DFT results

We ran r2SCAN+rVV10 with HSE06 band edges on a Li3NbO4 (100)/AlNbO4 (001) heterostructure and found that its valence band step from AlNbO4 to Li3NbO4 is 0.484 eV and its conduction band step from AlNbO4 to Li3NbO4 is 0.852 eV.
We ran r2SCAN+rVV10 with HSE06 band edges on a Tl2O (0001)/BaSnO3 (100) heterostructure and found that its valence band step from BaSnO3 to Tl2O is 1.56 eV and its conduction band step from BaSnO3 to Tl2O is -0.0657 eV.
We ran r2SCAN+rVV10 with HSE06 band edges on an AgScO2 (0001)/Sb2Te3 (0001) heterostructure and found that its valence band step from Sb2Te3 to AgScO2 is -0.182 eV and its conduction band step from Sb2Te3 to AgScO2 is 3.13 eV.
When a La2Si2O7 (001)/TiO2 (101) (P4_2/mnm) heterostructure is calculated with r2SCAN+rVV10 with HSE06 band edges, the valence band step from TiO2 to La2Si2O7 is -0.827 eV and the conduction band step from TiO2 to La2Si2O7 is 2.75 eV.
We ran r2SCAN+rVV10 with HSE06 band edges on a CuCrO2 (01-12)/CuGaSe2 (101) heterostructure and found that its valence band step from CuGaSe2 to CuCrO2 is -0.890 eV and its conduction band step from CuGaSe2 to CuCrO2 is 1.01 eV.
We ran r2SCAN+rVV10 with HSE06 band edges on a MgAl2O4 (100)/BaCu2O2 (001) heterostructure, lattice match 2 and found that its valence band step from BaCu2O2 to MgAl2O4 is -2.68 eV and its conduction band step from BaCu2O2 to MgAl2O4 is 2.00 eV.
We ran r2SCAN+rVV10 with HSE06 band edges on a CdAs2 (110)/ScAlN2 (100) [wurtzite (11-20)] heterostructure and found that its valence band step from ScAlN2 to CdAs2 is 0.102 eV and its conduction band step from ScAlN2 to CdAs2 is -3.20 eV.
When a Na2S (111)/Al4C3 (0001) heterostructure is calculated with r2SCAN+rVV10 with HSE06 band edges, the valence band step from Al4C3 to Na2S is -0.610 eV and the conduction band step from Al4C3 to Na2S is 0.833 eV.
We ran r2SCAN+rVV10 with HSE06 band edges on a trigonal La2O3 (0001)/AlP (111)A heterostructure and found that its valence band step from AlP to La2O3 is -2.72 eV and its conduction band step from AlP to La2O3 is 0.284 eV.
When a cubic ZnS (110)/FeSi (110) heterostructure is calculated with r2SCAN+rVV10 with HSE06 band edges, the valence band step from FeSi to ZnS is -1.22 eV and the conduction band step from FeSi to ZnS is 0.729 eV.
When Fm-3m BaF2(111) on R3m MoS2(0001) is calculated with r2SCAN+rVV10 with HSE06 band edges, the valence band step from MoS2 to BaF2 is -3.42 eV and the conduction band step from MoS2 to BaF2 is 4.00 eV.
When P42/mnm TiO2(101) on P42/mnm MgF2(101), fit 3 is calculated with r2SCAN+rVV10 with HSE06 band edges, the valence band step from MgF2 to TiO2 is 3.29 eV and the conduction band step from MgF2 to TiO2 is -2.96 eV.